Computed values

Within r²SCAN+U, Rb₂VF₅ [#123] is found to have a theoretical smallest valence-to-conduction band separation at the same k-point of 2.05 eV.
Within r²SCAN, Sc₆C₂O [#58] is found to have a Sc 3d PDOS per atom integrated over occupied states of 1.8, an occupied Sc 3d band center relative to the Fermi level of -1.80 eV, a C 2p PDOS per atom integrated over occupied states of 3.5, an occupied C 2p band center relative to the Fermi level of -2.63 eV, an O 2p PDOS per atom integrated over occupied states of 5.0 and an occupied O 2p band center relative to the Fermi level of -6.23 eV.